First-principles data

FeCoZn [I4mm] | r2SCAN | net spin moment 1.53 μB/atom